Computed values

| Compound | System | Functional | Remark | WF after adsorption [eV] |
|---|---|---|---|---|
| pristine Ir(111) | intact adsorbed W(CO)6, surface coverage 0.98 nm⁻² | r²SCAN on r²SCAN+rVV10 geometries | at best metastable, as a reacted form is lower | 5.35 |
| 0.5 ML O(3-fold hollow)/Mo(110)-(2×1) | reacted HfCp(NMe2)3 (split into C9H17HfN2 (on Mo and O) and C2H6N (on Mo)), surface coverage 0.89 nm⁻² | r²SCAN on r²SCAN+rVV10 geometries | other products may be lower | 3.62 |